[r²SCAN] amorphous oxide with a metal composition of In:Ga:Zn = 2:1:3, Zn atom (bonded to 3 O; to 4 O without the defect; 2.11 Å from the defect) at an O vacancy (charge 0; the missing O was bonded to 2 In and 2 Zn; nearest metals In at 1.3 Å, Zn at 2.1 Å, In at 2.4 Å, Zn at 3.1 Å and Zn at 3.1 Å) (remark: not checked against measurements; a learned potential made the glass; with the core hole its sign may differ): initial-state Zn 1s binding-energy shift (relative to its element's mean in the defect-free film) = 0.96 eV, initial-state Zn 1s binding-energy shift (relative to the same atom without the defect) = 0.64 eV
[r²SCAN ΔSCF] amorphous oxide with a metal composition of In:Ga:Zn = 3:2:1, O atom (neighbours Ga at 1.88 Å (which has 3 O), Zn at 1.93 Å (4 O), In at 2.14 Å (6 O); 2.49 Å from the defect) at an O vacancy holding one H (charge -1; as H on metal; the missing O was bonded to 2 In and 2 Ga; nearest metals Ga at 1.6 Å, In at 2.1 Å, Ga at 2.2 Å, In at 2.8 Å and Zn at 3.4 Å) (remark: not checked against measurements; a learned potential made the glass; it may ionize in a larger cell; metals trap two of the electrons, and in HSE06 such forms are almost never as stable as charge +1; without the cell's charged background, about 0.2 eV higher per unit of positive charge): core-level O 1s binding-energy shift (relative to its element's mean in the defect-free film) = -0.57 eV
[r²SCAN on HSE06 geometries] wurtzite AlN in No. 186, aluminum-site sodium, charge +2, spin 1, about C3v symmetry, nucleus: N with 4 Al at 1.86 to 1.90 Å, 2.86 Å from the atom with the most spin, mean of 6 alike (remark: the ground state is unsure; may be spin-contaminated; in a test radical the isotropic part was over 25% off the all-electron value): isotropic ¹⁴N hyperfine coupling a = 2.33 MHz, axial ¹⁴N hyperfine coupling b (A∥ = a + 2b) = 1.69 MHz
[HSE] beta-Si3N4, silicon-on-nitrogen antisite defect adjacent to a silicon-on-nitrogen antisite defect, ground-state structure at each charge state q (remark: not checked against measurements): lowest principal value of the elastic dipole (positive if it expands the crystal) (charge -2, Fermi level at the valence band top) = 9.3 eV, middle principal value of the elastic dipole (positive if it expands the crystal) (charge -2, Fermi level at the valence band top) = 41.9 eV, highest principal value of the elastic dipole (positive if it expands the crystal) (charge -2, Fermi level at the valence band top) = 55.4 eV